First-principles data

We ran vdW-DF-C09 on Na2Al2Po3Te in Fmm2, orthorhombic (remark: doubtful) and found that its reciprocal of the direction-averaged inverse hole effective mass is 0.383 mₑ.
We ran r2SCAN+D3(BJ) on Mg2V2I3Br5 in Cm (remark: not the ground state) and found that its reciprocal of the direction-averaged inverse hole effective mass is 2.388 mₑ, its max. Γ phonon freq. (computed cell) is 272.0 cm-1, its largest local spin magnetic moment μ_spin is 2.700 Bohr magnetons and its mixing enthalpy with respect to P2/m MgVI4 and P2/m MgVBr4 is 7.856 meV per atom.
When NaAcSeTe in R3m is calculated with r2SCAN+D3(BJ), the reciprocal of the direction-averaged inverse hole effective mass is 0.760 mₑ.
We ran HLE17 on Ti2CN4 in P-3m1, trigonal and found that its reciprocal of the direction-averaged inverse hole effective mass is 2.014 mₑ.
When HfSn2GeO8 in P2/m, monoclinic is calculated with GGA-PBEsol, the reciprocal of the direction-averaged inverse hole effective mass is 1.617 mₑ, the Hill shear modulus is 99.84 GPa, the Young's modulus (Voigt–Reuss–Hill average) is 258.4 GPa, the VRH Poisson's ratio is 0.294 and the aggregate compressional wave velocity V_P is 6.805 km/s.
When MgHgS2 in Pmc21 is calculated with HSE, the reciprocal of the direction-averaged inverse hole effective mass is 0.580 mₑ.
When ZnBi2ZrO6 in R3 is calculated with r2SCAN+D3(BJ)-ATM, the reciprocal of the direction-averaged inverse hole effective mass is 1.540 mₑ.
We ran GGA-PBEsol on In5GaP6 in C222, orthorhombic and found that its reciprocal of the direction-averaged inverse hole effective mass is 0.156 mₑ, its Hill shear modulus is 34.75 GPa, its Young's modulus (Voigt–Reuss–Hill average) is 89.34 GPa, its VRH Poisson's ratio is 0.285 and its calculated Vickers hardness (empirical relation) is 5.248 GPa.
When Cd2Al2O5 in R3m is calculated with SCAN+rVV10, the reciprocal of the direction-averaged inverse hole effective mass is 2.608 mₑ.
We ran r²SCAN on Lu3Y2GaN6 in P-6m2, hexagonal and found that its reciprocal of the direction-averaged inverse hole effective mass is 0.333 mₑ.
We ran GGA-PBEsol on Cs3AgO in P6_3/mmc, hexagonal (remark: doubtful: two programs disagree under PBEsol) and found that its reciprocal of the direction-averaged inverse hole effective mass is 0.931 mₑ.
We ran TASK on ScYS3 in R3c, rhombohedral and found that its reciprocal of the direction-averaged inverse hole effective mass is 0.636 mₑ.
We ran DFT-LDA on LuHBr2 in P6_3/mmc, hexagonal and found that its reciprocal of the direction-averaged inverse hole effective mass is 1.176 mₑ.
We ran GGA-PBEsol on ScKTe2 in P-3m1, trigonal and found that its reciprocal of the direction-averaged inverse hole effective mass is 0.258 mₑ, its Hill shear modulus is 19.35 GPa, its Young's modulus (Voigt–Reuss–Hill average) is 48.55 GPa, its C11 is 58.54 GPa and its C12 is 21.09 GPa.
We ran v2-sregTM on RbAg2CuS2 in I4/mmm, tetragonal and found that its reciprocal of the direction-averaged inverse hole effective mass is 0.830 mₑ.
We ran r²SCAN on LuAlTa2O8 in Cmmm, orthorhombic and found that its reciprocal of the direction-averaged inverse hole effective mass is 2.934 mₑ.
When Ca2ZnSSe2 in Cmc21 is calculated with r²SCAN, the reciprocal of the direction-averaged inverse hole effective mass is 0.508 mₑ.
When Zn5In2S8 in I-4m2, tetragonal is calculated with GGA-PBEsol, the reciprocal of the direction-averaged inverse hole effective mass is 0.463 mₑ, the Hill shear modulus is 27.51 GPa, the Young's modulus (Voigt–Reuss–Hill average) is 71.30 GPa, the C11 is 102.8 GPa and the C12 is 24.35 GPa.
We ran TASK on In5AlAs6 in P-4m2 and found that its reciprocal of the direction-averaged inverse hole effective mass is 0.139 mₑ.
When BaSr5SSe3Te2 in Cm, monoclinic is calculated with vdW-DF-C09, the reciprocal of the direction-averaged inverse hole effective mass is 0.423 mₑ.
We ran mBEEF on Al3BP3As in Pmm2, orthorhombic (remark: doubtful) and found that its reciprocal of the direction-averaged inverse hole effective mass is 0.486 mₑ.
We ran mTASK on Na2AcLaSe4 in P2/m, monoclinic and found that its reciprocal of the direction-averaged inverse hole effective mass is 1.638 mₑ.
We ran DFT-LDA on Cs2I2S5O in Cm, monoclinic and found that its reciprocal of the direction-averaged inverse hole effective mass is 1.269 mₑ.
We ran GGA-PBEsol on CrCdGaF6 in P312, trigonal (remark: doubtful: two programs disagree under PBEsol) and found that its reciprocal of the direction-averaged inverse hole effective mass is 2.182 mₑ.
We ran r²SCAN on KInO2 in P63/mmc (remark: doubtful) and found that its reciprocal of the direction-averaged inverse hole effective mass is 1.761 mₑ.
We ran r2SCAN+SOC on CaSn2S3 in P-3m1, trigonal and found that its reciprocal of the direction-averaged inverse hole effective mass is 0.200 mₑ.
We ran OFR2 on ordered Cd0.25Zn0.75S0.25Te0.75 in Amm2, orthorhombic and found that its reciprocal of the direction-averaged inverse hole effective mass is 0.235 mₑ.
When ordered AlP0.25As0.75 in P-4m2, tetragonal is calculated with DFT-LDA, the reciprocal of the direction-averaged inverse hole effective mass is 0.254 mₑ.
We ran AM05 on ordered Ga0.2Al0.8As in Cm, monoclinic and found that its reciprocal of the direction-averaged inverse hole effective mass is 0.209 mₑ.
When CaZnBr2 in R-3m is calculated with WC, the reciprocal of the direction-averaged inverse hole effective mass is 1.103 mₑ, the C11 is 22.81 GPa, the C12 is 4.95 GPa, the C13 is 2.21 GPa and the C33 is 18.67 GPa.
When MgLaNO in Pmc21 is calculated with BEEF-vdW (remark: doubtful), the reciprocal of the direction-averaged inverse hole effective mass is 1.192 mₑ.
When ordered Mg0.5Cd0.25Zn0.25Se0.75S0.25 in Amm2, orthorhombic is calculated with OFR2, the reciprocal of the direction-averaged inverse hole effective mass is 0.418 mₑ and the mixing enthalpy with respect to Amm2 Mg2CdZnSe4 and Amm2 Mg2CdZnS4 is -3.960 meV per atom.